Formula & Space group & Method & Result \\
\hline
Pb₃MnBr₆Cl₂ & C2/m & r2SCAN+U+rVV10 & sizes of spin moments (with spin-orbit coupling, Mn) 4.56 μB \\
MnIr₆Zn & P4/mmm & r²SCAN & sizes of spin moments (with spin-orbit coupling, Mn) 3.23 μB \\
Na₃Ce₂ThTe₆ & C2/m & r2SCAN+rVV10 & sizes of spin moments (with spin-orbit coupling, Ce) 1.15 μB; net spin moment (with spin-orbit coupling) 2.63 μB per formula unit \\
AgPb₂PuO₆ & R3 & r²SCAN & sizes of spin moments (with spin-orbit coupling, Pu) 1.13 μB \\
double perovskite Ca₃OsO₆ & - & r²SCAN & sizes of spin moments (with spin-orbit coupling, Os) 0.84 μB \\
InPuCl5 & P1 & r2SCAN+U & sizes of spin moments (with spin-orbit coupling, Pu) 4.55 μB \\
AgZn₂WO₆ & P2₁/c & r²SCAN & sizes of spin moments (with spin-orbit coupling, Ag) 0.38 μB \\
Tl2AgCuF8 & P-1 & r2SCAN+U & sizes of spin moments (with spin-orbit coupling, Cu) 0.76 μB \\
Na₂SrOsO₅ & Immm & r²SCAN & sizes of spin moments (with spin-orbit coupling, Os) 0.70 μB \\
Rb₂HgPuCl₆ & P-1 & r2SCAN+rVV10 & sizes of spin moments (with spin-orbit coupling, Pu) 3.69 μB; net spin moment (with spin-orbit coupling) 3.84 μB per formula unit \\
SrEuAg2Te2F2 & P4mm & r²SCAN & sizes of spin moments (with spin-orbit coupling, Eu) 6.75 μB; net spin moment (with spin-orbit coupling) 6.98 μB per formula unit \\
Gd₃Bi₅O₁₂ & I-43m & r²SCAN & sizes of spin moments (with spin-orbit coupling, Gd) 6.83 μB; net spin moment (with spin-orbit coupling) 6.97 μB per formula unit \\